{"formula": "La3Rh2CuIn3", "sg": "P31m", "case": "neutral Cu-on-In antisite, 27-atom cell", "xc": "r2SCAN", "density of states N(E) averaged over approximately EF ± 0.4 eV [states/eV per atom]": 0.640}
{"formula": "rhombohedral Zr4C2NO", "sg": "R-3m, rhombohedral", "case": "neutral V_{O} defect, relative to the pure elements, supercell of 32 atoms", "xc": "MACE-MPA-0 (machine-learned potential)", "ΔEf [eV]": 5.30}